First-principles data

[DFT (r2SCAN)] Cu2InSeS2 in Cc: states at the Fermi level per eV per atom of its element (Cu 3d) = 0.60, states at the Fermi level per eV per atom of its element (In 5s) = 0.013, states at the Fermi level per eV per atom of its element (In 5p) = 0.046, states at the Fermi level per eV per atom of its element (Se 4p) = 0.71, states at the Fermi level per eV per atom of its element (S 3p) = 0.40
[DFT (r2SCAN)] KMoSbO6 in Ima2: energy above hull = 0.0 meV/atom, cohesive energy = 4.85 eV/atom, density = 4.19 g/cm³, formation energy with spin-orbit coupling = -1.952 eV/atom